Within r2SCAN with HSE06 band edges, Cl on the O site in breyite (calcium metasilicate) (Wyckoff position 2i (0.41, 0.38, 0.41), at the chemical potential limit that most favours the defect) is found to have an energy of defect formation with the Fermi level at the gap centre of 1.82 eV.

Ba on K's site in K3AlAs2 (space group P-1) (site 2i at 0.46 0.42 0.31, in the growth that favours it most) was studied in r2SCAN+rVV10 with HSE06 band edges, where its energy of defect formation with the Fermi level at the gap centre equals 0.04 eV.

The H interstitial in lutetium tungsten oxide Lu2WO6 (space group #13) (at the chemical potential limit most favorable to the defect) was studied in r2SCAN with HSE06 band edges, where its energy of defect formation with the Fermi level at the gap centre equals 0.15 eV.

Within r2SCAN+rVV10 with HSE06 band edges, F on the Te site in rubidium telluride Rb2Te3 (space group #62) (4c site (0.24, 0.25, 0.78), most favorable growth conditions for this defect) is found to have an energy of defect formation with the Fermi level at the gap centre of 1.30 eV.

Within r2SCAN+rVV10 with HSE06 band edges, Mg on the Cu site in CuGa2AsTe2 (space group #119) (at the chemical potential limit most favorable to the defect) is found to have an energy of defect formation with the Fermi level at the gap centre of 0.78 eV.

A Pd-site vacancy in barium palladium telluride BaPdTe (space group #109) (at the chemical potential limit most favorable to the defect) was studied in r2SCAN+rVV10 with HSE06 band edges (remark: further charges may be stable), where its energy of defect formation with the Fermi level at the gap centre equals 0.01 eV.

Within r2SCAN with HSE06 band edges, the H interstitial in wurtzite boron phosphide (at the chemical potential limit most favorable to the defect) (remark: further charges may be stable) is found to have an energy of defect formation with the Fermi level at the gap centre of 3.36 eV.

Antisite O on the Te sublattice in yttrium oxytelluride (space group #139) (at the chemical potential limit most favorable to the defect) was studied in r2SCAN with HSE06 band edges, where its energy of defect formation with the Fermi level at the gap centre equals 1.77 eV.

Interstitial O in magnesium tantalate (space group #60) (at the chemical potential limit most favorable to the defect) was studied in r2SCAN with HSE06 band edges, where its energy of defect formation with the Fermi level at the gap centre equals 2.91 eV.

An O-site vacancy in larnite (dicalcium silicate) (Wyckoff position 4e (0.15, 0.17, 0.14), at the chemical potential limit most favorable to the defect) was studied in r2SCAN with HSE06 band edges, where its energy of defect formation with the Fermi level at the gap centre equals 0.45 eV.

Within r2SCAN with HSE06 band edges, Cr on Zr's site in CaZrV2O8 (space group I-4m2) (in the growth that favours it most) is found to have an energy of defect formation with the Fermi level at the gap centre of 2.68 eV.

Within r2SCAN+rVV10 with HSE06 band edges, interstitial Se in trigonal selenium (space group #152) (at the chemical potential limit most favorable to the defect) (remark: further charges may be stable) is found to have an energy of defect formation with the Fermi level at the gap centre of 0.94 eV.

Within r2SCAN with HSE06 band edges, interstitial Be in BeSiP2 (space group I-42d) (in the growth that favours it most) is found to have an energy of defect formation with the Fermi level at the gap centre of 2.24 eV.

Within r2SCAN with HSE06 band edges, antisite Ge on the Sn sublattice in Mg2SnGeP4 (space group #82) (at the chemical potential limit most favorable to the defect) is found to have an energy of defect formation with the Fermi level at the gap centre of 0.08 eV.

Within r2SCAN with HSE06 band edges, As on the Si site in barium silver silicide Ba2AgSi3 (space group #70) (16f site at (0.12, 0.47, 0.12), most favorable growth conditions for the defect) is found to have an energy of defect formation with the Fermi level at the gap centre of 0.40 eV.

Within r2SCAN+rVV10 with HSE06 band edges, I on Te's site in rock-salt BaTe (space group Fm-3m) (in the growth that favours it most) is found to have an energy of defect formation with the Fermi level at the gap centre of -0.99 eV.

Within r2SCAN+rVV10 with HSE06 band edges, Ge on As's site in CsAsSe2 (space group Pbca) (in the growth that favours it most) is found to have an energy of defect formation with the Fermi level at the gap centre of 0.84 eV.

Within r2SCAN+rVV10 with HSE06 band edges, Te on the Sb site in orthorhombic BiSbSe3 (space group #62) (at the chemical potential limit most favorable to the defect) is found to have an energy of defect formation with the Fermi level at the gap centre of 0.20 eV.

Within r2SCAN+rVV10 with HSE06 band edges, a Cd-site vacancy in CdInPS (space group #160) (at the chemical potential limit most favorable to the defect) is found to have an energy of defect formation with the Fermi level at the gap centre of 2.22 eV.

Interstitial H in BiGaTe (space group Cm) (in the growth that favours it most) was studied in r2SCAN+rVV10 with HSE06 band edges, where its energy of defect formation with the Fermi level at the gap centre equals 1.50 eV.

The H interstitial in indium gallium oxide InGaO3 (space group #148) (at the chemical potential limit most favorable to the defect) was studied in r2SCAN with HSE06 band edges, where its energy of defect formation with the Fermi level at the gap centre equals -0.26 eV.

Y on the La site in A-lanthanum oxide (at the chemical potential limit most favorable to the defect) was studied in r2SCAN with HSE06 band edges (remark: further charges may be stable), where its energy of defect formation with the Fermi level at the gap centre equals 0.40 eV.

Within r2SCAN+rVV10 with HSE06 band edges, an In-site vacancy in CuInGeSe4 (space group #82) (at the chemical potential limit most favorable to the defect) (remark: further charges may be stable) is found to have an energy of defect formation with the Fermi level at the gap centre of 1.93 eV.

Ta on Y's site in Ba2YTaO6 (space group Fm-3m) (in the growth that favours it most) was studied in r2SCAN with HSE06 band edges (remark: The perfect crystal gains by a distortion that a defect or a carrier set off in another calculation, so it is probably unstable at 0 K, and these numbers are for the undistorted form), where its energy of defect formation with the Fermi level at the gap centre equals -3.24 eV.